Simulation summary

1. amorphous Al2O3 with 7.2×10¹⁴ OH/cm², reaction [C3H7O]* + MoO2Cl2 → Cl* + [C3H7O]MoO2Cl at a full inhibitor layer of isopropanol (bound by iPrOH + OH* → C3H7O* + H2O; 3.6 per nm²), less one molecule per cell,, slab cell with a surface area of 1.11 nm²: r²SCAN+rVV10 (remark: an unconfirmed saddle; one patch of a glass that a learned potential made; the slab has a lower form) reacting Mo-O distance at the transition state 1.94 Å, reacting Cl-Al distance at the transition state 2.32 Å, reacting Mo-Cl distance at the transition state 2.63 Å, reacting O-Al distance at the transition state 2.46 Å
2. amorphous SiO2 with 4.1×10¹⁴ OH/cm², reaction [C2H5O]* + MoO2Cl2 → Cl* + [C2H5O]MoO2Cl at a full inhibitor layer of ethanol (bound by EtOH + OH* → C2H5O* + H2O; 3.4 per nm²), less one molecule per cell,, slab cell with a surface area of 1.45 nm²: r²SCAN+rVV10 (remark: one patch of a glass that a learned potential made; the slab has a lower form) reacting Mo-O distance at the transition state 2.15 Å, reacting Cl-Si distance at the transition state 2.59 Å, reacting Mo-Cl distance at the transition state 2.56 Å, reacting O-Si distance at the transition state 1.76 Å
3. pristine (100) surface of TiN, reaction [C5HF6O2]* + MoO2Cl2 → Cl* + [C5HF6O2]MoO2Cl* at a full inhibitor layer of hexafluoroacetylacetone (enol) (bound by Hhfac → C5HO2F6* + ½ H2; 2.8 per nm²), slab cell with a surface area of 1.78 nm²: r²SCAN+rVV10 (remark: its electronic state is in doubt) reacting Mo-O distance at the transition state 2.18 Å, reacting Cl-Ti distance at the transition state 2.34 Å, reacting Mo-Cl distance at the transition state 2.97 Å
4. a-Si3N4 surface bearing 4.3 NH2 groups and 4.3 NH groups per nm², reaction [C5H7O2]* + MoO2Br2 → Br* + [C5H7O2]MoO2Br at a full inhibitor layer of acetylacetone (enol) (bound by Hacac + NH2* → C5H7O2* + NH3; 3.4 per nm²), slab cell with a surface area of 1.16 nm²: r²SCAN+rVV10 (remark: one patch of a glass that a learned potential made; the slab has a lower form) reacting Mo-O distance at the transition state 2.46 Å, reacting Br-Si distance at the transition state 2.64 Å, reacting Mo-Br distance at the transition state 2.57 Å, reacting O-Si distance at the transition state 2.40 Å
5. clean W(110), reaction [C2H3O2]* + Mo(CO)6 → [C2H3O2]Mo(CO)5* + CO at a full inhibitor layer of acetic acid (bound by AcOH → C2H3O2* + ½ H2; 7.4 per nm²), slab cell with a surface area of 1.48 nm²: r²SCAN+rVV10 reacting Mo-O distance at the transition state 3.16 Å, reacting Mo-C distance at the transition state 2.99 Å
6. bare Mo(110), reaction [C5HF6O2]* + Mo(CO)6 → [C5HF6O2]Mo(CO)5* + CO at a full inhibitor layer of hexafluoroacetylacetone (enol) (bound by Hhfac → C5HO2F6* + ½ H2; 2.6 per nm²), 1.54 nm² cell: r²SCAN+rVV10 (remark: an unconfirmed saddle) reacting Mo-O distance at the transition state 2.83 Å, reacting Mo-C distance at the transition state 2.99 Å